crystal & symmetry & functional & result \\
\hline
Be$_{7}$SiN$_{6}$ & #25 & r²SCAN & net spin moment 0.00 μB per atom \\
BaY$_{4}$Ga$_{2}$Te$_{4}$ & #194 & r²SCAN & shear elastic modulus 34 GPa; Young modulus 87 GPa \\